compound, system, theory, remark, stiffness matrix element C44 [GPa], stiffness matrix element C55 [GPa], stiffness matrix element C66 [GPa]
V-substituted orthorhombic Pca2_1 Hf0.5Zr0.5O2 (V on 12.5% of cation sites) compensated by vacancies on 3.12% of cation sites, "cell and ions relaxed to zero stress, single Zr14Hf13V4O64 SQS cell, single-domain state, 1 along the long axis, 3 along P measured from the fluorite phase", PBEsol, not checked against measurements, 55, 25, 70
"barium-doped Hf0.75Zr0.25O2 in the polar Pca2_1 phase, Ba on 3.12% of cation sites with compensating V_O on 1.56% of O sites", "cell and ions relaxed to zero stress, single Hf23Zr8BaO63 SQS cell, single-domain state, 1 along the long axis, 3 along P measured from the fluorite phase", PBEsol, not checked against measurements, 86, 83, 116
"chromium-doped ZrO2 in the polar Pca2_1 phase, Cr on 18.8% of cation sites with compensating V_O on 4.69% of O sites", "cell and ions relaxed to zero stress, single Zr26Cr6O61 SQS cell, single-domain state, 1 along the long axis, 3 along P measured from the fluorite phase", PBEsol, not checked against measurements, 70, 44, 76
"gallium-doped ZrO2 in the polar Pca2_1 phase, Ga on 6.25% of cation sites with compensating V_O on 1.56% of O sites", "single-domain (111) epitaxial film at +3% in-plane biaxial strain, single Zr30Ga2O63 SQS, 1 ∥ long axis, 3 ∥ polarization defined relative to the fluorite phase", r²SCAN+rVV10, not checked against measurements; the polar phase is strongly distorted, 66, 17, 74
"ytterbium-doped ZrO2 in the polar Pca2_1 phase, Yb on 6.25% of cation sites with compensating V_O on 1.56% of O sites", "cell and ions relaxed to zero stress, single Zr30Yb2O63 SQS cell, single-domain state, 1 along the long axis, 3 along P measured from the fluorite phase", r2SCAN, not checked against measurements, 80, 73, 108
polar orthorhombic (Pca21) HfO2, "(011) film at -3% biaxial strain, single domain, axis 1 the long one and 3 along the polarization as counted from fluorite", LDA, not checked against measurements, 92, 111, 159
"Hf0.5Zr0.5O2:(Ga,Ta) in the polar Pca2₁ phase, on 6.25% and 6.25% of cation sites respectively", "cell and ions relaxed to zero stress, single Hf14Zr14Ga2Ta2O64 SQS cell, single-domain state, 1 along the long axis, 3 along P measured from the fluorite phase", r2SCAN, not checked against measurements, 83, 74, 113
polar orthorhombic (Pca21) ZrO2 with uncompensated vacancies on 4.69% of the O sites, "stress-free, Zr32O61 cell, single domain, axis 1 the long one and 3 along the polarization as counted from fluorite", LDA, not checked against measurements, 86, 94, 131
"ZrO2:(Ga,Ta) in the polar Pca2₁ phase, on 6.25% and 6.25% of cation sites respectively", "cell and ions relaxed to zero stress, single Zr28Ga2Ta2O64 SQS cell, single-domain state, 1 along the long axis, 3 along P measured from the fluorite phase", LDA, not checked against measurements, 79, 83, 117
"dysprosium-doped HfO2 in the polar Pca2_1 phase, Dy on 6.25% of cation sites with compensating V_O on 1.56% of O sites", "cell and ions relaxed to zero stress, single Hf30Dy2O63 SQS cell, single-domain state, 1 along the long axis, 3 along P measured from the fluorite phase", LDA, not checked against measurements, 90, 89, 127
polar orthorhombic (Pca21) HfO2 with Sn on 6.25% of the cation sites, "single-domain (111) epitaxial film at 0% in-plane biaxial strain, single Hf30Sn2O64 SQS, 1 ∥ long axis, 3 ∥ polarization defined relative to the fluorite phase", PBEsol, not checked against measurements, 91, 87, 130
polar orthorhombic (Pca21) HfO2 with Ce on 12.5% of the cation sites, "cell and ions relaxed to zero stress, single Hf28Ce4O64 SQS cell, single-domain state, 1 along the long axis, 3 along P measured from the fluorite phase", LDA, not checked against measurements, 89, 89, 126
"boron-doped Hf0.5Zr0.5O2 in the polar Pca2_1 phase, B on 12.5% of cation sites with compensating V_O on 3.12% of O sites", "cell and ions relaxed to zero stress, single Hf14Zr14B4O62 SQS cell, single-domain state, 1 along the long axis, 3 along P measured from the fluorite phase", r²SCAN+rVV10, not checked against measurements, 64, 62, 71
"nickel-doped HfO2 in the polar Pca2_1 phase, Ni on 3.12% of cation sites with compensating V_O on 1.56% of O sites", "cell and ions relaxed to zero stress, single Hf31NiO63 SQS cell, single-domain state, 1 along the long axis, 3 along P measured from the fluorite phase", LDA, not checked against measurements, 89, 93, 130
polar orthorhombic (Pca21) Hf0.5Zr0.5O2 with Ge on 6.25% of the cation sites, "single-domain (111) epitaxial film at +1% in-plane biaxial strain, single Hf15Zr15Ge2O64 SQS, 1 ∥ long axis, 3 ∥ polarization defined relative to the fluorite phase", LDA, not checked against measurements, 84, 70, 112
"erbium-doped Hf0.5Zr0.5O2 in the polar Pca2_1 phase, Er on 12.5% of cation sites with compensating V_O on 3.12% of O sites", "cell and ions relaxed to zero stress, single Hf14Zr14Er4O62 SQS cell, single-domain state, 1 along the long axis, 3 along P measured from the fluorite phase", PBEsol, not checked against measurements, 69, 58, 94